At the r2SCAN+rVV10 level, the reaction Zn(C2H5)2(g) + H* → ZnC2H5* + C2H6(g) (exchange with a surface group; the molecule's C atom bonds to the surface group's H atom, and the rest of the molecule stays on the surface) at a surface P atom on (2 × 2) reconstruction of H-covered In₀.₅Ga₀.₅P(001) (one H per dimer, 1.28 nm² cell) (remark: one random arrangement of the alloy) shows a TS bond length of the new C-H bond of 1.54 Å, a saddle-point distance R(Zn···C) of the bond broken in the reaction of 2.11 Å, a saddle-point distance R(P···H) of the bond broken in the reaction of 1.64 Å and a lower bound on the imaginary frequency of the transition state of 923 cm^-1.